Formula; Space group; Case; Method; Result
rhombohedral HfZr₂Se₆; R3̄, No. 148; -; HSE06+D3(BJ); E_f -1.54 eV atom⁻¹
Ni6Ge2Si; P-62m; +1% biaxial strain in the (0001) plane; HSE06; calculated bandgap 0.00 eV